DFT results

| formula | system | method | remark | result |
|---|---|---|---|---|
| SiF3-NHSi(OH)3 + HF reaction in water (Si–N bond breaking, silicon nitride cluster model) | 3 additional explicit H₂O, etchant at 1 mol L⁻¹, associative reaction path | r2SCAN-D4/SMD//B3LYP-D4 | this method missed its lab check; the change with temperature is unreliable; ωB97M-V's Si-N barriers are far below those from measured etch rates | log10 of the Eyring rate constant per bond (s⁻¹) at 80 °C and 1 M etchant 8.2 |
| aqueous cleavage of the Si-O bond of Si(OH)2-O in the ring Si(OH)2O(Si(OH)2O)3 (a cluster model of SiO2) by water | 3 further explicit waters, in pure water, associative path | ωB97M-V/C-PCM//B3LYP-D4 | this method missed its lab check; the change with temperature is unreliable | base-10 logarithm of the per-bond Eyring rate (s⁻¹) in neat water at 80 °C -0.9; base-10 logarithm of the per-bond Eyring rate (s⁻¹) in neat water at 160 °C -0.2 |
| Ge-Si scission by HF with HCl (aqueous, SiGe modeled as the cluster GeH$_{2}$(SiH$_{3}$)-SiH$_{3}$) | 3 further explicit waters, etchant at 1 mol/L, its parts already together, direct path with no adduct | ωB97M-V/C-PCM//B3LYP-D4 | this method missed its lab check; the change with temperature is unreliable; ωB97M-V's barriers for Ge and SiGe are far above those from measured etch rates | log10 of the reaction rate per bond in 1/s from the Eyring equation at 80 °C with the preassociated etchant complex at 1 M -13.7 |
| aqueous Si-O scission with HCl as the etching species (Si(OSiH$_{3}$)$_{2}$F-OSiH$_{3}$ cluster for SiO$_{2}$) | 3 further explicit waters, etchant at 1 mol/L, its parts already together, associative path | PBE0-D3(BJ)/SMD//B3LYP-D4 | this method missed its lab check; the change with temperature is unreliable | log10 of the reaction rate per bond in 1/s from the Eyring equation at 80 °C with the preassociated etchant complex at 1 M -2.8 |
| water-induced Si–O bond rupture in a low-κ organosilicate modeled as a Si(OSiH$_{3}$)$_{2}$(CH$_{3}$)-OSiH$_{3}$ cluster in aqueous solution | 3 further explicit waters, in pure water, associative path | LC-ωPBE-D3(BJ)/SMD//B3LYP-D4 | this method missed its lab check; the change with temperature is unreliable | base-10 logarithm of the per-bond Eyring rate (s⁻¹) in neat water at 80 °C -5.4; base-10 logarithm of the per-bond Eyring rate (s⁻¹) in neat water at 160 °C -3.9 |
| aq. H$_{2}$O$_{2}$ oxidation of GeH$_{2}$(OH)-SiH$_{3}$ (Ge-Si bond, SiGe cluster model) | 3 further explicit waters, etchant at 1 mol/L, multistep oxidation | r2SCAN-D4/SMD//B3LYP-D4 | this method missed its lab check; the change with temperature is unreliable; ωB97M-V's barriers for Ge and SiGe are far above those from measured etch rates | log10 of the Eyring rate constant per bond (s⁻¹) at 80 °C and 1 M etchant 1.6 |
| Si-H bond cleavage in Si(OSiH$_{3}$)$_{3}$-H (cluster model of Si native oxide) by aqueous NH$_{2}$O⁻ | 3 further explicit waters, etchant at 1 mol/L, associative path | PBE0-D3(BJ)/SMD//B3LYP-D4 | this method missed its lab check; the change with temperature is unreliable | log10 of the Eyring rate constant per bond (s⁻¹) at 80 °C and 1 M etchant 4.4 |
| the aqueous cleavage of the Si-H bond of Si(OSiH3)(SiH3)2-H (a cluster model of silicon's native oxide) by HF2⁻ | 3 further explicit waters, etchant at 1 mol/L, associative path | PBE0-D3(BJ)/SMD//B3LYP-D4 | this method missed its lab check; the change with temperature is unreliable; rough, as its top isn't a saddle | log10 of the Eyring rate constant per bond (s⁻¹) at 80 °C and 1 M etchant -1.6 |
| aqueous cleavage of the Si-O bond of Si(CH3)3-OSi(OH)3 (a cluster model of a silylated oxide or low-k film) by NH2OH (by its O) | 3 further explicit waters, etchant at 1 mol/L, direct path with no adduct | LC-ωPBE-D3(BJ)/SMD//B3LYP-D4 | this method missed its lab check; the change with temperature is unreliable; a lower path may exist | log10 of the Eyring rate constant per bond (s⁻¹) at 80 °C and 1 M etchant -6.4 |
| aqueous In(OH)$_{2}$(H$_{2}$O)-PH$_{2}$ + HF$_{2}$⁻ reaction (In–P cleavage, InP cluster model) | 3 further explicit waters, etchant at 1 mol/L, a path on which the metal first binds the new group | PBE0-D3(BJ)/SMD//B3LYP-D4 | this method missed its lab check; the change with temperature is unreliable; the metal has fewer neighbors than in many solids, so may react far more easily than its film; the metal may hold too few waters; ωB97M-V's barriers on metals are below measured ones | log10 of the Eyring rate constant per bond (s⁻¹) at 80 °C and 1 M etchant 2.3 |
| rupture of the Si–N bond of Si(NH$_{2}$)$_{3}$-N(SiH$_{3}$)$_{2}$ (a molecular model of silicon nitride) by a water molecule aided by the H$_{2}$PO$_{4}$⁻ anion under aqueous conditions | 3 further explicit waters, etchant at 1 mol/L, associative path | r2SCAN-D4/SMD//B3LYP-D4 | this method missed its lab check; the change with temperature is unreliable; probably overstates the barrier, as another protonated group would leave first; a lower path may exist; ωB97M-V's Si-N barriers are far below those from measured etch rates | log10 of the Eyring rate constant per bond (s⁻¹) at 80 °C and 1 M etchant -5.2; log10 of the Eyring rate constant per bond (s⁻¹) at 160 °C and 1 M etchant -1.6 |
| NH$_{3}$ attack on Si(OH)$_{3}$-OH in water with cleavage of the Si-O bond | 3 further explicit waters, etchant at 1 mol/L, associative path | ωB97M-V/C-PCM//B3LYP-D4 | this method missed its lab check; the change with temperature is unreliable | log10 of the Eyring rate constant per bond (s⁻¹) at 80 °C and 1 M etchant -5.6 |